| crystal | system | functional | remark | result |
|---|---|---|---|---|
| S-decorated O vacancy near the interface of amorphous SiO2 on amorphous InGaZnO4 | 0.8 angstroms inside the InGaZnO4 (amorphous) from interface 1 | DFT-HSE06 | one site in one model; the glass itself may hold the carrier; this method missed its lab check | transition level above valence band of amorphous InGaZnO4 (+2/0) 1.81 eV |
| an O vacancy with added NH near the interface of amorphous Al2O3 on amorphous InGaZnO4 | 6.4 Å into the amorphous InGaZnO4 from interface 1 | HISS | one site in one model; a metastable level in HSE06; the passivant doesn't stay bonded at the defect; the same calculation in HSE06 missed its lab check | transition level above valence band of amorphous InGaZnO4 (+2/+1) 2.39 eV |
| complex of one oxygen vacancy and 2 hydrogen atoms near the a-HfO2/a-InGaZnO4 interface | 0.0 angstroms inside the HfO2 (amorphous) from interface 1 | HISS | one site in one model; one charge is only metastable; the glass itself may hold the carrier; the passivant doesn't stay bonded at the defect; includes a wider rearrangement of the stack; its depth differs with its charge; the same calculation in HSE06 missed its lab check | transition level above valence band of amorphous InGaZnO4 (+4/+2) 3.88 eV |